transition-state theory with Eckart tunneling on ωB97M-V//ωB97X-D3(BJ) (ωB97X-V for some structures) run on gas-phase metathesis of Ni(CH2CHCH2)2 with SiH3N(CH3)2 yielding Ni(CH2CHCH2)(N(CH3)2) and SiH3CH2CHCH2 (remark: not checked against measurements; another path may be far faster) finished: log10 of the fraction of collisions leading to reaction at 100 °C (high-pressure limit) = -24.2, log10 of the fraction of collisions leading to reaction at 200 °C (high-pressure limit) = -20.6, log10 of the fraction of collisions leading to reaction at 300 °C (high-pressure limit) = -18.2, log10 of the fraction of collisions leading to reaction at 400 °C (high-pressure limit) = -16.5
r2SCAN run on CaF2 (calcium fluoride) (Fm-3m, No. 225), point defect V_Ca, net magnetization 1 μB (q = -1), 0 μB (q = -2) (remark: such barriers missed their lab check, and real ones can be far lower) finished: Eb,n (classical, CC diagram, q = -1 before capture) = 1.04 eV